Crystal; Space group; System; Theory; Remark; Result
(1 0 0)-oriented gamma-P3N5 surface; -; film thickness 5.2 Å; LDA; -; E_vac − E_CBM 5.22 eV
In3GaP4; P-43m; neutral Ga on the P site (Ga_P), supercell size: 32 atoms; LDA; doubtful; "total spin moment per cell 0.486 μ_B; largest local magnetic moment (spin contribution) 0.132 μ_B"
LaNi2Si2; -; thin film exposing the (100) face, film thickness ~8 Å, plane indexed on the ordered lattice, Ca replacing the outermost La atoms; r²SCAN+rVV10; -; work function 4.17 eV
spinel CdIn2O4; Fd-3m; neutral Cd vacancy, 28-atom cell; PW91; -; "total spin moment per cell 2 μ_B; largest local magnetic moment (spin contribution) 0.470 μ_B"
(1 0 0)-oriented NaAlGe surface; P4/nmm; film thickness 6.3 Å; r²SCAN; doubtful: it includes the strain energy of another functional's geometry; surface energy 0.72 J m-2
orthorhombic Ag2SO4; Fddd; (010) surface, 8.5 Å film; GGA-PBEsol; -; ionization energy 6.15 eV
ZnO; F-43m; neutral interstitial Li atom (Li_i), supercell size: 32 atoms; GGA-PBE; -; largest host-atom relaxation distance 0.146 Å
(1 0 0)-oriented GeSiO4 surface; Pmn2_1; film thickness 7.0 Å; GGA-PBE; doubtful: it includes the strain energy of another functional's geometry; surface energy 2.11 J m-2
GeSb2S4; R3m; -; HSEsol; -; "calculated max. energy gap near EF 0.284 eV; calculated energy gap between occupied and unoccupied states 0.284 eV"
(1 1 0)-oriented NbP surface; I4_1md; film thickness 4.7 Å; r²SCAN+rVV10; doubtful: it includes the strain energy of another functional's geometry; surface energy 2.28 J m-2
HfTaNb2N4; Pmm2; -; LDA; -; "a-axis length 2.967 Å; b-axis lattice constant 5.453 Å; c 5.143 Å"
GeSi3; Imm2; (010) surface, 6.4 Å film, hydrogen-capped; PET-MAD-S 1.6 (machine-learned potential); -; γ (relative to bulk and molecular H2) 0.261 J m-2
MgCo2S4; Fd-3m; As substituting for S, 1 in 16; GGA-PBEsol; doubtful; "total spin moment per cell 0.431 μ_B; largest local magnetic moment (spin contribution) 0.085 μ_B"
PdNiGe2; P21/m; (010) surface, 7.0 Å film; GGA-PBEsol; -; "average nearest-neighbor distance ⟨dNN⟩ 2.354 Å; geometric slab thickness excluding atomic radii 5.271 Å; smallest interatomic separation 2.286 Å"
Cd4S3Se; R-3m; Br on the S site (Br_S) (site 2 of 2), 1/12 substitution; r²SCAN; -; electronic density of states near the Fermi level (within about 0.4 eV) 0.058 states/eV per atom
LiCoSc2; Fm-3m; neutral Li on the Sc site (Li_Sc), supercell size: 32 atoms; r²SCAN; -; electronic density of states near the Fermi level (within about 0.4 eV) 0.662 states/eV per atom
Mg4ZnO5; C2/m; -; rigid-ion Morse (force field); -; softest optical mode frequency at q = 0 (negative if unstable) 162.2 cm-1
YMn6Sn6; P6/mmm; -; TPSS; -; net magnetization 0.99 μB per atom
trirutile MgSb2O6; -; neutral Sb vacancy (V_Sb), supercell size: 36 atoms; GGA-PBEsol; -; "total spin moment per cell 5 μ_B; largest local magnetic moment (spin contribution) 0.680 μ_B"
MgCuSn; F-43m; Li on the Mg site (Li_Mg), 1/8 substitution; GGA-PBEsol; -; substitution energy E_sub 0.19 eV
(0 1 0)-oriented HfTiSi4 surface; Amm2; film thickness 3.6 Å; GGA-PBEsol; -; surface energy 2.25 J m-2
olivine-type MgAl2S4; -; Hg on the Al site (Hg_Al) (4-fold site), 1/8 substitution; r²SCAN; doubtful: it includes the strain energy of another functional's geometry; substitution energy E_sub 4.54 eV
InGa5Se6; Cm; nanosheet, 1-layer; HSE06@PBE; -; calculated Eg 2.72 eV
BiSb3Te6; Cm; neutral Sb vacancy (V_Sb) (site 3 of 3), 30-atom supercell, referenced to the pure elements; r²SCAN+D3(BJ); -; formation energy E_f 1.21 eV